DFT results

Formula	Case	Method	Remark	Result
O vacancy in an Mo(110)-electrode stack of (010) m-HfO<sub>2</sub> holding 5.6 more O per nm²	distance to the outermost electrode plane 6.9 Å, interface 2, in HfO<sub>2</sub> (monoclinic), coordination 4 Hf, sheet density 9.4×10¹³ cm⁻²	DFT-HSE06	one site in one model	stable charge state for E<sub>F</sub> at the electrode Fermi level 0.00 e; electrons donated by the defect to the electrode (Bader) 0.01; nearest Hf-Hf distance spanning the vacancy 3.37 angstrom
F on O's site in a stack of amorphous SiO<sub>2</sub> between W(110) electrodes with 1.8 more O per nm²	interface #1, 9.6 Å from the electrode's outermost atomic layer, in amorphous SiO<sub>2</sub>, CN = 2 (Si), 8.8×10¹³/cm²	DFT-HSE06	one site in one model; the defect moves or rebonds away from this site	stable charge state for E<sub>F</sub> at the electrode Fermi level 0.00 e; electrons donated by the defect to the electrode (Bader) 0.00; shortest interatomic distance from the F atom to a bonded neighbor, Si 1.58 angstrom; fluorine Bader charge -0.88 e